Simulation summary

r²SCAN predicts that F as an interstitial at the interface of C49-TiSi2(131) on Si(111) (1.3×10¹⁴ per cm²) (remark: another sort of site lies lower; a lone dopant may differ; an idealized interface; this method failed its lab check) has an electron barrier height of 0.55 eV and a barrier height for hole injection from the contact of 0.23 eV.
HSE gives sulfur substituting for arsenic at the Au(001)/GaAs(001) interface (1.56×10¹⁴ per cm²) (remark: a coarse k-mesh; a lone dopant may differ; an idealized interface; the same calculation in r2SCAN failed its lab check on Si and Ge) an electron Schottky barrier height shift, doped minus undoped of -0.35 eV.